DFT results

At the rev-vdW-DF2 level, the reaction RuO(chd)* → Ru(chd)* + O* on Ru(10-11) (chd: 1,3-cyclohexadiene) shows a Ru-O distance in the transition state (breaking bond) of 2.49 Å, a magnitude of the transition state's imaginary frequency (rigid slab) of 68 cm-1, a net Bader charge on the adsorbate in the transition state of -0.68 e and a zero-point correction to the forward barrier of 0.03 eV.
At the rev-vdW-DF2 level, the reaction Ru(OH)* → Ru* + OH* on Ru/Si-terminated CsCl-type RuSi(110) (remark: the surface itself rearranges) shows a Ru-O distance in the transition state (breaking bond) of 2.91 Å, a magnitude of the transition state's imaginary frequency (rigid slab) of 94 cm-1, a net Bader charge on the adsorbate in the transition state of -1.38 e and a zero-point correction to the forward barrier of -0.01 eV.